Computed values

When Ca3Ag4Zn2 (space group C2/m) is calculated with r2SCAN meta-GGA, the elastic constant (C46) is -1.6 GPa.